Computed values

compound	symmetry	method	mean local plus induced spin moment per Mn atom [μ_B]
TlMnAs3S6	#159	r2SCAN	4.95